First-principles data

## amorphous SiBCN with 8% H (modelled as Si28B24N54C8H10), reaction Si-C + CH3OH → Si-OCH3 + H-C of one molecule with one Si-C bond, at one 1.93 Å bond picked for a low transition state, with the attacked Si bonded to 3 N and 1 C, and the leaving C to 2 B and 2 Si at angles of 95°, 112° and 129° to the bond, with the molecule beside it, before it reacts
r²SCAN+rVV10 results
remark: the glass is a bond-switching model
distance from the attacked Si to the leaving C: 1.98 Å
distance from the attacked Si to the molecule's O: 1.90 Å
distance from the molecule's O to the transferred H: 1.02 Å
distance from the leaving C to the transferred H: 2.89 Å

## amorphous Si<sub>42</sub>C<sub>10</sub>O<sub>64</sub> cell representing H-free SiOC with 9 at.% C, reaction Si-C + H2S → Si-SH + H-C of one molecule with one Si-C bond, in the product, for one typical 1.89 Å Si–C bond, with the attacked Si bonded to 2 O and 2 C and the leaving C to 4 Si at 82°, 112° and 120° to the bond
r²SCAN+rVV10 results
remark: the glass is a bond-switching model
distance from the attacked Si to the leaving C: 2.97 Å
distance from the attacked Si to the molecule's S: 2.16 Å
distance from the molecule's S to the transferred H: 2.72 Å
distance from the leaving C to the transferred H: 1.10 Å